Computed values

near-interfacial V_O in an amorphous Al2O3/InGaZn4O7 bilayer, both layers amorphous, depth in a-Al2O3 = 0.4 Å, relative to interface 2 by DFT-r2SCAN (remark: one site in one model; shallow levels aren't counted; a nearby site is lower; a lower state of another sort isn't counted; includes a wider rearrangement of the stack; a lower structure may be missing) → charge state stable throughout the band gap of amorphous InGaZn4O7 2 e
an O vacancy with added 2 F near the interface of amorphous HfO2 on amorphous InGaZn4O7, 6.7 Å into the amorphous InGaZn4O7 from interface 1 by DFT-r2SCAN (remark: one site in one model; shallow levels aren't counted; a nearby site is lower; a lower state of another sort isn't counted) → charge state stable throughout the band gap of amorphous InGaZn4O7 0.00 e